DFT results

Compound, Space group, Theory, Result
CaHfTa2O8, P2, DFT (r2SCAN), volumetric mass density 7.93 g/cc; energy relative to the most stable decomposition products 35 meV per atom; atomization energy per atom 7.31 eV per atom
YbAl2Si2, P-3m1, DFT (r2SCAN), K_0 70 GPa
Li5V3O8, P2/m, r2SCAN+U, calculated lowest direct bandgap 0.80 eV
Ca2FeNbO6, R3, PBE+U, volumetric mass density 4.39 g/cc